Within r2SCAN+rVV10 shifted to the HSE06 gap, Bi2TeS2 (R-3m) is found to have a calculated optical absorption onset relative to E_g of 0.10 eV, a direct optical absorption onset E_onset at 10 μm⁻¹ of 2.00 eV, an optical absorption coefficient for vertical transitions at a wavelength of 589 nm of 21 per μm and an ideal PCE at 0.5 μm absorber thickness (direct transitions only) of 24.7 %.
AgCuBa2Sb2 (P-6m2, #187) was studied in r2SCAN+rVV10 shifted to the HSE06 gap, where its calculated optical absorption onset relative to E_g equals 0.74 eV, its direct optical absorption onset E_onset at 10 μm⁻¹ equals 1.73 eV, its optical absorption coefficient for vertical transitions at a wavelength of 589 nm equals 41 per μm and its ideal PCE at 0.5 μm absorber thickness (direct transitions only) equals 6.7 %.
Li2DyTmSe4 (P2/m) was studied in r2SCAN shifted to the HSE06 gap (remark: 4f levels left out), where its calculated optical absorption onset relative to E_g equals 1.15 eV, its direct optical absorption onset E_onset at 10 μm⁻¹ equals 3.60 eV, its optical absorption coefficient for vertical transitions at a wavelength of 589 nm equals 0.00 per μm and its ideal PCE at 0.5 μm absorber thickness (direct transitions only) equals 1.2 %.
Within r2SCAN+rVV10 shifted to the HSE06 gap, MgSr2P2 (Ibam, #72) is found to have a calculated optical absorption onset relative to E_g of 0.06 eV, a direct optical absorption onset E_onset at 10 μm⁻¹ of 2.85 eV, an optical absorption coefficient for vertical transitions at a wavelength of 589 nm of 1.5 per μm and an ideal PCE at 0.5 μm absorber thickness (direct transitions only) of 20.7 %.
Within r2SCAN+rVV10 shifted to the HSE06 gap, BiMnCs (P4/nmm, #129) is found to have a calculated optical absorption onset relative to E_g of 0.09 eV, a direct optical absorption onset E_onset at 10 μm⁻¹ of 2.01 eV, an optical absorption coefficient for vertical transitions at a wavelength of 589 nm of 14 per μm and an ideal PCE at 0.5 μm absorber thickness (direct transitions only) of 30.2 %.
Ag6Se2S (P4_2/mnm, #136) was studied in r2SCAN shifted to the HSE06 gap, where its calculated optical absorption onset relative to E_g equals 0.42 eV, its direct optical absorption onset E_onset at 10 μm⁻¹ equals 1.83 eV, its optical absorption coefficient for vertical transitions at a wavelength of 589 nm equals 19 per μm and its ideal PCE at 0.5 μm absorber thickness (direct transitions only) equals 19.4 %.
PdCoSr2O5 (Cmc2_1, #36) was studied in r2SCAN+U shifted to the HSE06 gap, where its calculated optical absorption onset relative to E_g equals 0.26 eV, its direct optical absorption onset E_onset at 10 μm⁻¹ equals 2.32 eV, its optical absorption coefficient for vertical transitions at a wavelength of 589 nm equals 8.0 per μm and its ideal PCE at 0.5 μm absorber thickness (direct transitions only) equals 25.3 %.
Ru2SrO6 (P6_3/mcm, #193) was studied in r2SCAN shifted to the HSE06 gap, where its calculated optical absorption onset relative to E_g equals 0.12 eV, its direct optical absorption onset E_onset at 10 μm⁻¹ equals 2.78 eV, its optical absorption coefficient for vertical transitions at a wavelength of 589 nm equals 0.00 per μm and its ideal PCE at 0.5 μm absorber thickness (direct transitions only) equals 12.3 %.
YFeCrO5 (P21/c) was studied in r2SCAN+U shifted to the HSE06 gap, where its calculated optical absorption onset relative to E_g equals 0.73 eV, its direct optical absorption onset E_onset at 10 μm⁻¹ equals 2.62 eV, its optical absorption coefficient for vertical transitions at a wavelength of 589 nm equals 0.00 per μm and its ideal PCE at 0.5 μm absorber thickness (direct transitions only) equals 9.3 %.
Within r2SCAN shifted to the HSE06 gap, BaLa2IrO8 (P2/m, #10) is found to have a calculated optical absorption onset relative to E_g of 0.04 eV, a direct optical absorption onset E_onset at 10 μm⁻¹ of 2.20 eV, an optical absorption coefficient for vertical transitions at a wavelength of 589 nm of 3.1 per μm and an ideal PCE at 0.5 μm absorber thickness (direct transitions only) of 20.1 %.
Within r2SCAN+rVV10 shifted to the HSE06 gap, Ba4AsPI2 (P2/m, #10) is found to have a calculated optical absorption onset relative to E_g of 0.05 eV, a direct optical absorption onset E_onset at 10 μm⁻¹ of 2.51 eV, an optical absorption coefficient for vertical transitions at a wavelength of 589 nm of 5.5 per μm and an ideal PCE at 0.5 μm absorber thickness (direct transitions only) of 25.2 %.
GaCrV (I4mm, #107) was studied in r2SCAN shifted to the HSE06 gap, where its calculated optical absorption onset relative to E_g equals 0.99 eV, its direct optical absorption onset E_onset at 10 μm⁻¹ equals 1.86 eV, its optical absorption coefficient for vertical transitions at a wavelength of 589 nm equals 33 per μm and its ideal PCE at 0.5 μm absorber thickness (direct transitions only) equals 7.5 %.
ordered HfTe0.5Se1.5 (P-3m1, #164) was studied in r2SCAN+rVV10 shifted to the HSE06 gap, where its calculated optical absorption onset relative to E_g equals 0.21 eV, its direct optical absorption onset E_onset at 10 μm⁻¹ equals 1.77 eV, its optical absorption coefficient for vertical transitions at a wavelength of 589 nm equals 35 per μm and its ideal PCE at 0.5 μm absorber thickness (direct transitions only) equals 13.9 %.
Within r2SCAN+rVV10 shifted to the HSE06 gap, Zr3Sn2S8 (C2/m) is found to have a calculated optical absorption onset relative to E_g of 0.37 eV, a direct optical absorption onset E_onset at 10 μm⁻¹ of 1.79 eV, an optical absorption coefficient for vertical transitions at a wavelength of 589 nm of 28 per μm and an ideal PCE at 0.5 μm absorber thickness (direct transitions only) of 22.0 %.
Within r2SCAN shifted to the HSE06 gap, Cu2BaGeSeS3 (P1, #1) is found to have a calculated optical absorption onset relative to E_g of 0.89 eV, a direct optical absorption onset E_onset at 10 μm⁻¹ of 3.11 eV, an optical absorption coefficient for vertical transitions at a wavelength of 589 nm of 0.59 per μm and an ideal PCE at 0.5 μm absorber thickness (direct transitions only) of 15.6 %.
Within r2SCAN+rVV10 shifted to the HSE06 gap, AcCs5O4 (C2/m, #12) is found to have a calculated optical absorption onset relative to E_g of 0.77 eV, a direct optical absorption onset E_onset at 10 μm⁻¹ of 3.48 eV, an optical absorption coefficient for vertical transitions at a wavelength of 589 nm of 0.00 per μm and an ideal PCE at 0.5 μm absorber thickness (direct transitions only) of 4.0 %.
Within r2SCAN shifted to the HSE06 gap, CuLaO3 (Ama2, #40) is found to have a calculated optical absorption onset relative to E_g of 0.24 eV, a direct optical absorption onset E_onset at 10 μm⁻¹ of 2.90 eV, an optical absorption coefficient for vertical transitions at a wavelength of 589 nm of 0.00 per μm and an ideal PCE at 0.5 μm absorber thickness (direct transitions only) of 8.3 %.
Within r2SCAN+rVV10 shifted to the HSE06 gap, BiPb2Rb2Sb (P3m1, #156) is found to have a calculated optical absorption onset relative to E_g of 0.15 eV, a direct optical absorption onset E_onset at 10 μm⁻¹ of 1.38 eV, an optical absorption coefficient for vertical transitions at a wavelength of 589 nm of 34 per μm and an ideal PCE at 0.5 μm absorber thickness (direct transitions only) of 14.7 %.
CeInSe2 (R-3m) was studied in r2SCAN+rVV10 shifted to the HSE06 gap, where its calculated optical absorption onset relative to E_g equals 0.27 eV, its direct optical absorption onset E_onset at 10 μm⁻¹ equals 2.95 eV, its optical absorption coefficient for vertical transitions at a wavelength of 589 nm equals 1.2 per μm and its ideal PCE at 0.5 μm absorber thickness (direct transitions only) equals 18.2 %.
Ga2K2Se3 (C2/m, #12) was studied in r2SCAN+rVV10 shifted to the HSE06 gap, where its calculated optical absorption onset relative to E_g equals 0.10 eV, its direct optical absorption onset E_onset at 10 μm⁻¹ equals 3.19 eV, its optical absorption coefficient for vertical transitions at a wavelength of 589 nm equals 0.00 per μm and its ideal PCE at 0.5 μm absorber thickness (direct transitions only) equals 16.6 %.
Within r2SCAN shifted to the HSE06 gap, AgRhSe2 (C2/m) is found to have a calculated optical absorption onset relative to E_g of 0.48 eV, a direct optical absorption onset E_onset at 10 μm⁻¹ of 1.41 eV, an optical absorption coefficient for vertical transitions at a wavelength of 589 nm of 45 per μm and an ideal PCE at 0.5 μm absorber thickness (direct transitions only) of 16.6 %.
Within r2SCAN+U shifted to the HSE06 gap, MoSnScO6 (P4_2nm, #102) is found to have a calculated optical absorption onset relative to E_g of 0.04 eV, a direct optical absorption onset E_onset at 10 μm⁻¹ of 3.55 eV, an optical absorption coefficient for vertical transitions at a wavelength of 589 nm of 0.00 per μm and an ideal PCE at 0.5 μm absorber thickness (direct transitions only) of 11.6 %.
Within r2SCAN+rVV10 shifted to the HSE06 gap, tin sesquiselenide (Pnma, #62) is found to have a calculated optical absorption onset relative to E_g of 0.23 eV, a direct optical absorption onset E_onset at 10 μm⁻¹ of 1.87 eV, an optical absorption coefficient for vertical transitions at a wavelength of 589 nm of 17 per μm and an ideal PCE at 0.5 μm absorber thickness (direct transitions only) of 17.4 %.
Within r2SCAN+rVV10 shifted to the HSE06 gap, Ba3As2S8 (P2_1/c, #14) is found to have a calculated optical absorption onset relative to E_g of 0.42 eV, a direct optical absorption onset E_onset at 10 μm⁻¹ of 3.56 eV, an optical absorption coefficient for vertical transitions at a wavelength of 589 nm of 0.00 per μm and an ideal PCE at 0.5 μm absorber thickness (direct transitions only) of 4.7 %.